Calculated properties

r²SCAN run on ZrTa2Nb3 (space group P4/mmm) finished: cell volume per atom = 18.8 Å^3/atom
r²SCAN run on Ti4AlCO2 (space group P63/mmc) finished: cell volume per atom = 11.5 Å^3/atom
r²SCAN+rVV10 run on RbCdSbS₃ (space group P2₁/m, #11) finished: Sb 5p electron count per atom (filled states) = 2.3, S 3p electron count per atom (filled states) = 4.9, VBM-referenced center of mass of the occupied S 3p partial DOS = -1.83 eV
r²SCAN run on Sc₂Rh₃Ga₂ (space group C2/m, #12) finished: CIELAB lightness L* = 75, CIE a* = 3, b* (CIELAB color) = 9, chroma C* = 9
r²SCAN run on Ba3AgAu (space group Pnma) finished: Ba 5d partial density of states at the Fermi level per eV per Ba atom = 0.88, Ag 4d partial density of states at the Fermi level per eV per Ag atom = 0.026, Au 5d partial density of states at the Fermi level per eV per Au atom = 0.033
r²SCAN run on Mn₄FeNi₁₅ (space group P4/mmm, #123) finished: volume magnetization μ0M = 1.45 T, spin polarization at EF = -33 %
r²SCAN+rVV10 run on Cs2Cu2Br5 (space group C2/m) finished: cell volume per atom = 31.5 Å^3/atom
r²SCAN run on V4CrCo (space group P4/mmm) finished: V 3d electron count per atom (filled states) = 4.0, mean energy of the filled vanadium 3d states measured from the Fermi level = -1.75 eV, Cr 3d electron count per atom (filled states) = 5.3, mean energy of the filled chromium 3d states measured from the Fermi level = -1.68 eV, Co 3d electron count per atom (filled states) = 7.7, mean energy of the filled cobalt 3d states measured from the Fermi level = -2.80 eV
r²SCAN run on Ca₃RhCu (space group Pmmn, #59) finished: bulk modulus B0 = 35 GPa
r²SCAN run on La8Zn2Si (space group C2/m) finished: N(EF) = 0.97 per eV per atom
r²SCAN run on TiNb₅Ru₁₀B₄ (space group P4/m, #83), Mössbauer hyperfine parameters of 99Ru finished: ⟨δ⟩ relative to Ru metal = -0.10 mm/s
r²SCAN run on CeAu₃Al₇ (space group R3̄c, #167) finished: Ce 5d electron count per atom (filled states) = 2.5, mean energy of the filled cerium 5d states measured from the Fermi level = -2.60 eV, Ce 4f electron count per atom (filled states) = 1.1, mean energy of the filled cerium 4f states measured from the Fermi level = -0.29 eV, Au 5d electron count per atom (filled states) = 9.5, mean energy of the filled gold 5d states measured from the Fermi level = -6.03 eV
r²SCAN+U run on CeNi(PO₄)₂ (space group P3̄m1, #164) finished: cell volume per atom = 12.2 Å^3/atom
r²SCAN run on Hf5Al3N (space group P63/mcm) finished: mean atoms-in-molecules (AIM) charge on Hf = 1.12 e, mean atoms-in-molecules (AIM) charge on Al = -1.23 e, mean atoms-in-molecules (AIM) charge on N = -1.89 e
r²SCAN run on Nb₂N₃ (space group Pnma, #62) finished: Nb 4d partial density of states at the Fermi level per eV per Nb atom = 0.39, N 2p partial density of states at the Fermi level per eV per N atom = 0.11
HSE06 run on Sm4NBr2Cl3 (space group C2/m) (remark: 4f levels left out) finished: calculated band gap = 0.00 eV